r2SCAN+rVV10 gives La4PdNiO8 in C2/m (at 1.5 GPa) (remark: not the ground state) a magnetic moment of 0.14 μB per atom.
r²SCAN gives cubic perovskite KNiF₃ (+3% (001) biaxial strain) a magnetic moment of 0.00 μB per atom.
r2SCAN+rVV10 gives Mo3VS5Se3 in P3m1 a magnetic moment of 0.08 μB per atom.
r²SCAN predicts that Nb3Cr2N5 in C2/m (+3.6% biaxial strain in the (100) plane) has a magnetic moment of 0.55 μB per atom.